DFT results

(2×1) Si(100) with one chlorine atom chemisorbed on each atom of the surface dimers, etch step (*O)(*Si)(*SiCl)SiCl + Cl2(g) → (*O)(*Si)SiCl2 + *SiCl2 (Cl2 breaking the Si-Si dimer bond; O inserted in one of its back bonds), 1.18 nm² cell by HSE06-D3(BJ)//r²SCAN+rVV10 (remark: not checked against measurements) → E_ads = E(surface + reactant) − E(surface) − E(reactant) -0.21 eV
Si₀.₅Ge₀.₅(100)-(2×1) with its dimer atoms each bearing one H, etch step (*Si)2(*SiH)GeH + H2O(g) → (*Si)2GeH(OH) + *SiH2 (H2O breaking the Ge-Si dimer bond), at a site where one Ge atom starts bonded to H at 1.54, Si at 2.40, Si at 2.41, Si at 2.44 Å, 1.22 nm² cell by rev-vdW-DF2//r²SCAN+rVV10 (remark: not checked against measurements; one random arrangement of the alloy) → E_ads of the reactant prior to reaction (more negative = stronger binding) -0.22 eV, reaction energy from the separated reactants to the product 0.04 eV
β-Si₃N₄(0001) bearing 6.0 NH₂ groups and 6.0 NH groups per nm², reaction Hf-N-H* + SiH2I2 → Hf-N-SiH2I* + HI (next cycle's ligand exchange; following N-H* + HfCl4 → N-HfCl3* + HCl and then N-HfCl3* + NH3 → N-HfCl2(NH2)* + HCl and then N-HfCl2(NH2)* + NH3 → N-HfCl(NH2)2* + HCl and then N-HfCl(NH2)2* + NH3 → N-Hf(NH2)3* + HCl; the grafted Hf is bonded to one N and two NH2 of the surface), 1.50 nm² cell by rev-vdW-DF2//r²SCAN+rVV10 (remark: not checked against measurements) → adsorption energy before reaction, E(adsorbed) − E(separated) -1.74 eV, energy of reaction between isolated reactants and isolated products -0.34 eV, reaction energy to the adsorbed product state, referenced to the separated reactants, before desorption -2.15 eV, energy cost of desorbing the gaseous product from the surface 1.80 eV
(101)-oriented α-cristobalite SiO₂ with 4.9 single surface silanol groups per square nanometer, etch step (*O)Si(OH)3 + HF(g) → *OH + SiF(OH)3(g) (HF breaking the last Si-O back bond; once the site has reacted with 2 H2O), 1.63 nm² cell by HSE06-D3(BJ)//r²SCAN+rVV10 with a CCSD(T) cluster correction (remark: not checked against measurements) → E_ads = E(surface + reactant) − E(surface) − E(reactant) -0.69 eV, E(separated products) − E(separated reactants) 0.40 eV, E(adsorbed products) − E(separated reactants) -0.79 eV, energy required to desorb the volatile reaction product 1.18 eV
otherwise H-covered (0001) surface of 4H-SiC, reaction C2H2(g) → C2H2* (addition to dangling bonds; one C atom bonds to the bare site) at a bare Si atom, a neighbouring Si bears H, 0.98 nm² cell by ωB97M-V//r²SCAN+rVV10 with a CCSD(T) cluster correction (remark: not checked against measurements) → adsorption energy before reaction, E(adsorbed) − E(separated) -0.18 eV, reaction energy relative to the separated reactants -1.19 eV
amorphous HfO₂ at zero adsorbate coverage, ligand transfer O* + Hhfac → O-H* + hfac*, which hands hfac to a top Hf atom (originally bonded to 5 O), 1.19 nm² cell by r²SCAN+rVV10 (remark: not checked against measurements; one patch of a glass that a learned potential made) → E_ads of the reactant prior to reaction (more negative = stronger binding) -1.71 eV, reaction energy from the separated reactants to the product -3.31 eV
Cl-covered Ge(111), reaction GeH4(g) + Cl* → H* + GeH3Cl(g) (exchange with a surface group; the two bonds swap partners) at a surface Ge atom, 1.25 nm² cell by r²SCAN+rVV10 (remark: not checked against measurements) → adsorption energy before reaction, E(adsorbed) − E(separated) -0.14 eV, energy of reaction between isolated reactants and isolated products 0.01 eV, reaction energy to the adsorbed product state, referenced to the separated reactants, before desorption -0.24 eV, energy cost of desorbing the gaseous product from the surface 0.25 eV
AlN(10-10), with one F on each top Al and one H on each top N, etch step *AlF + HCl(g) → *AlF-Cl + H (on 1 N) (HCl splitting its H-Cl bond), 0.93 nm² cell by HSE06-D3(BJ)//r²SCAN+rVV10 (remark: not checked against measurements) → E_ads = E(surface + reactant) − E(surface) − E(reactant) -0.44 eV, reaction energy from separated reactants to product 0.60 eV
non-crystalline InGaZnO₄ bearing 6.9 surface OH groups per nm², reaction O-H* + AlMe2(OiPr) → O-AlMe(OiPr)* + CH4 (first ligand exchange), 1.16 nm² cell by rev-vdW-DF2//r²SCAN+rVV10 (remark: not checked against measurements; includes a rearrangement of the surface; one patch of a glass that a learned potential made) → E(pre-reaction complex) − E(surface) − E(gas-phase reactant) -2.66 eV
fluorinated wurtzite ZnO (10-10) surface with an F coverage of 11.9 nm⁻², ligand transfer F* + Al(CH3)3 → CH3* + AlF(CH3)2, which hands CH3 to a top Zn atom (originally bonded to 4 F and 1 O; already with 1 CH3 in place of as many F; already 4.5 Å from its original site), 1.34 nm² cell by rev-vdW-DF2//r²SCAN+rVV10 (remark: not checked against measurements; the surface is metastable, as it has a lower form) → E_ads of the reactant prior to reaction (more negative = stronger binding) -1.70 eV, E_rxn, isolated reactants to isolated products -0.46 eV, reaction energy to the adsorbed products, referenced to the separated reactants, excluding desorption -1.02 eV, desorption energy of the gaseous reaction product 0.56 eV